First-principles data

Formula, Space group, Method, avg. NN distance at the S site (3 neighbors) [angstrom]
monoclinic VPtS4, "P2/m, monoclinic", PBE+D3(BJ), 2.383
monoclinic InS, "C2/m, monoclinic", PBE+D3(BJ), 2.590
monoclinic TaRuS4, "P21/c, monoclinic", GGA-PBE, 2.426
monoclinic Li2SO3, "Cc, monoclinic", LDA, 1.539
monoclinic HfPt2S6, "C2/m, monoclinic", PBE+D3(BJ), 2.450
monoclinic PbCdS2O6, "Pm, monoclinic", GGA-PBEsol, 1.549
monoclinic CrPtS4, "P2/m, monoclinic", rev-vdW-DF2, 2.383
TaSnPt2S8, P2/m, r2SCAN+D3(BJ), 2.465
monoclinic PbS2O5, "P21/c, monoclinic", GGA-PBEsol, 1.584
monoclinic FeNbS4, "Pm, monoclinic", rev-vdW-DF2, 2.368